Within r2SCAN, MgHf2Pd9 in P4/mmm (remark: metallic, and in good metals electrons carry most of the heat) is found to have a B/G of 2.38, a longitudinal sound velocity of 4.73 km/s, a speed of sound (transverse waves) of 2.46 km/s, an average sound velocity of 2.75 km/s, a Debye temperature TD of 327 K and a minimum phonon thermal conductivity of 0.86 W m⁻¹ K⁻¹.
CuRhMnMg in No. 119 was studied in r2SCAN, where its EFG tensor eigenvalue Vzz for Mg equals -0.21 ×10²¹ V/m², its asymmetry parameter of the electric field gradient at Mg equals 0.00, its magnitude of e²qQ/h at the Mg site equals 1.01 MHz, its highest ν_NQR(Mg) equals 0.303 MHz, its EFG tensor eigenvalue Vzz for Mn equals -1.34 ×10²¹ V/m² and its asymmetry parameter of the electric field gradient at Mn equals 0.00.